Computed values

imidazole adsorbed on amorphous HfO2 with 6.7 OH per nm² (molecularly adsorbed at 0.84 per nm²) was studied in HSE06-D3//r²SCAN+rVV10 (remark: not checked against measurements; one small patch, and a learned potential made the glass), where its adsorption energy (negative if bound) equals -1.57 eV.

a substrate-free TiO2 film (tetragonal rutile, P42/mnm) with (001) orientation and 10 layers of cations (2×2 slab, coverage of 12 H2O per 84 Å² on each face) was studied in PBEsol on r²SCAN+rVV10 geometries (remark: not checked against measurements; these methods wrongly put other TiO2 phases below rutile), where its energy relative to the bulk rutile (P42/mnm) phase and free H2O at 0 K equals -243.9 meV per cation.